Calculated properties

Crystal  Symmetry  Case  Functional  Remark  Surface energy [J/m2]
WPd4 intermetallic  I4/m, #87  (001) surface plane, film 5.7 angstroms in thickness  PBEsol  doubtful: this method may have relaxed the cell to another structure than the given one  2.50
Ti3Mo5 intermetallic  C2/m, #12  (010) surface plane, film 6.7 angstroms in thickness  PBEsol  -  2.68
Pd2CuAl3 intermetallic  P4/mmm, #123  (101) surface plane, film 8.6 angstroms in thickness  PET-MAD-S 1.6 (machine-learned potential)  -  1.80
MgPtAs  F-43m  (110) surface, 8.6 Å film  HSE06  doubtful: it includes the strain energy of another functional's geometry  0.89
BaCaS2  P63/mmc  (11-20) surface, 6.2 Å film  LDA  doubtful: it includes the strain energy of another functional's geometry  0.87
TiRh4Al5  P4/mmm  (110) surface, 8.3 Å film  HISS  doubtful: it includes the strain energy of another functional's geometry  2.15
CsKPt2O4  Amm2  (010) surface, 12.7 Å film  r2SCAN  -  0.16
ZrAg5  P4/mmm  (110) surface, 4.1 Å film  EAM (force field)  -  1.17
Mg2NiSi  P63/mmc  (11-20) surface, 8.2 Å film  MS-PBEl  doubtful: it includes the strain energy of another functional's geometry  1.07
MgPbS2 (magnesium lead sulfide)  R-3m, #166  (11-20) surface plane, film 9.7 angstroms in thickness  r2SCAN  -  0.62
Ta3W2Mo3 intermetallic  Immm, #71  (010) surface plane, film 9.0 angstroms in thickness  r2SCAN+SOC  doubtful: it includes the strain energy of another functional's geometry  3.09
Hf2Co4Ga3 intermetallic  C2/m, #12  (010) surface plane, film 8.6 angstroms in thickness  HSE06  doubtful: it includes the strain energy of another functional's geometry  1.63